At the r²SCAN level, PtCoSi4 (P4/mmm, No. 123) (at p = 9 GPa) shows a volumetric strain of -4.470 %.
At the r²SCAN level, LaAuGa6 (P4/mmm) (at 20 GPa) shows a volumetric strain of -15.03 %.